Relaxed structures from a DFT study of the reaction SiH3CH3* → SiH2CH3* + H* on Si-terminated NbSi2(10-12) precovered with 7.8 CH3O per nm²

They can include metastable forms and reference structures, such as a clean host or a free molecule. Learned potentials proposed many of the starting structures, and made any amorphous part.

A slab (C12H36Nb27O12Si60), relaxed in rev-vdW-DF2 with the first 45 atoms held:
147
Lattice="14.3393 0 0 -4.658 10.7008 0 0 0 25" pbc="T T F"
Si 10.837 1.617 6
Si 6.56 2.243 6.037
Si -0.275 5.184 6
Si 9.787 5.81 6.037
Si 2.952 8.751 6
Si -1.325 9.377 6.037
Si 13.782 0.504 6.487
Si 2.67 4.071 6.487
Si 5.897 7.638 6.487
Nb 8.364 0.541 6.881
Si 4.105 1.081 6.863
Nb 11.592 4.108 6.881
Si 7.332 4.648 6.863
Nb 0.479 7.674 6.881
Si 10.559 8.215 6.863
Nb 0.284 2.986 7.313
Nb 3.511 6.553 7.313
Nb 6.738 10.12 7.313
Nb 1.702 0.082 7.744
Nb 4.929 3.648 7.744
Nb 8.156 7.215 7.744
Si 9.119 3.031 7.763
Si -1.993 6.598 7.763
Si 1.234 10.165 7.763
Si 12.238 1.901 8.138
Si 1.126 5.468 8.138
Si 4.353 9.035 8.138
Si 6.803 2.023 8.588
Si 2.526 2.649 8.626
Si 10.03 5.59 8.588
Si 5.753 6.216 8.626
Si -1.082 9.157 8.588
Si 8.981 9.783 8.626
Si 9.748 0.911 9.076
Si -1.364 4.478 9.076
Si 1.863 8.045 9.076
Nb 4.331 0.947 9.47
Si 0.071 1.487 9.451
Nb 7.558 4.514 9.47
Si 3.298 5.054 9.451
Nb 10.785 8.081 9.47
Si 6.525 8.621 9.451
Nb 10.589 3.393 9.901
Nb -0.523 6.96 9.901
Nb 2.704 10.526 9.901
Nb 12.016 0.5 10.319
Si 5.092 3.447 10.324
Nb 0.902 4.055 10.313
Si 8.318 7.01 10.328
Nb 4.124 7.63 10.298
Si -2.808 10.537 10.283
Si 8.223 2.287 10.701
Si 11.443 5.856 10.713
Si 0.34 9.417 10.695
Si 5.97 6.018 11.236
Si 1.697 6.62 11.25
Si 9.159 9.564 11.231
Si 2.723 2.476 11.308
Si 12.82 3.043 11.254
Si 4.927 10.184 11.259
Si 5.716 1.36 11.728
Si -2.155 8.448 11.686
Si 8.905 4.948 11.759
Nb 0.344 1.382 12.002
Nb 3.538 4.978 11.965
Nb 6.739 8.503 11.997
Si 10.425 1.869 12.101
Si -0.707 5.456 12.118
Si 2.501 9.029 12.111
Nb 3.315 0.194 12.315
Nb 6.568 3.795 12.411
Nb 9.828 7.359 12.45
Nb 7.95 0.82 12.881
Nb 11.19 4.401 12.868
Si 4.161 7.476 12.928
Nb 0.074 7.964 12.872
Si 12.115 0.298 12.951
Si 0.974 3.908 12.957
Si -3.68 9.83 13.11
Si 4.219 2.805 13.254
Si 8.858 3.136 13.436
Si 7.475 6.455 13.358
Si -2.257 6.748 13.504
Si 0.892 10.316 13.477
Si 13.351 2.02 14.085
Si 2.342 5.538 14.108
Si 5.515 9.043 14.136
O 6.717 5.163 14.242
O 12.429 3.421 14.513
O 8.818 6.772 14.463
O 1.378 6.946 14.491
O 6.527 0.42 14.647
O 4.614 10.492 14.55
O 9.723 3.97 14.655
O -1.283 7.522 14.73
O 4.077 2.474 14.905
H 10.511 1.38 15.124
H 3.199 0.604 15.244
H 2.066 1.984 15.227
H 2.42 8.587 15.24
H 5.057 5.838 15.306
H 8.379 8.652 15.257
H -0.683 4.832 15.44
H -2.584 9 15.441
C 3.082 1.673 15.52
C 5.958 5.231 15.459
H -4.251 10.513 15.531
C 9.8 0.669 15.572
C 8.799 7.683 15.564
C 1.765 7.779 15.602
O -0.512 1.683 15.66
C -1.583 4.236 15.661
H 5.644 4.211 15.723
O 2.774 5.064 15.654
O 5.913 8.5 15.676
H 11.913 4.914 15.837
C -1.79 8.324 15.798
H 9.837 7.822 15.901
C 6.34 0.696 16.03
H 8.96 1.216 16.02
C 9.443 4.138 16.04
H 0.857 8.201 16.049
C 14.141 0.429 16.225
H 6.424 1.781 16.198
H 8.392 3.877 16.244
H -0.97 8.932 16.207
H 10.322 0.09 16.348
H 9.61 5.189 16.315
H 6.579 5.67 16.256
H 5.342 0.363 16.351
H 1.292 3.766 16.352
H 2.305 7.188 16.352
H 8.187 7.275 16.385
H -1.412 3.595 16.537
H 8.563 10.568 16.467
H 7.103 0.161 16.619
H 3.19 1.767 16.615
H 10.102 3.488 16.641
H -2.191 7.668 16.591
C 1.885 4.637 16.675
H 4.595 7.351 16.802
C 5.038 8.361 16.786
H 4.215 9.096 16.768
H 1.184 5.439 16.976
H 0.376 0.597 17.15
H 2.488 4.353 17.552
H 5.62 8.507 17.711
